DFT results

Q: What does r²SCAN give for tetragonal Zr2Ru5ZnB2 (P4/mbm)?
A: The quadrupole coupling size (Zn) is 2.91 MHz, the highest NQR line (Zn) is 0.873 MHz, the field gradient Vzz (B) is 0.20 ×10²¹ V/m², the field gradient's asymmetry (B) is 0.37, the quadrupole coupling size (B) is 0.195 MHz and the highest NQR line (B) is 0.099 MHz.

Task: estimate the r2SCAN+U result for tetragonal Sr2NiMoO6.
Answer: shear modulus 60.6 GPa, Young's modulus 160 GPa, Poisson ratio 0.32, density 5.80 g/cm³, hydrostatic bulk modulus 152 GPa and universal anisotropy index 0.23